First-principles data

rubidium hexafluoroantimonate (#148)
functional: LDA
formation enthalpy: -2.57 eV atom⁻¹

GeHfO4 (#150)
functional: rev-vdW-DF2
remark: doubtful: it includes the strain energy of another functional's geometry
formation enthalpy: -2.45 eV atom⁻¹

ordered Hf0.25Zr0.75Se2 (#121)
functional: PBEsol
remark: doubtful: it includes the strain energy of another functional's geometry
formation enthalpy: -1.08 eV atom⁻¹

GaAl3PSb3 (Cm)
functional: PBEsol
formation enthalpy: -0.17 eV atom⁻¹

CoAu2Cu (C2/m)
functional: PBEsol
formation enthalpy: 0.22 eV atom⁻¹

HfTiNi2Si4 (Pm)
functional: MACE-MPA-0 (machine-learned potential)
formation enthalpy: -0.42 eV atom⁻¹

vanadium nitride V8N5 (#65)
functional: PBE
formation enthalpy: -0.94 eV atom⁻¹

In2NP (#156)
functional: AM05
formation enthalpy: 0.09 eV atom⁻¹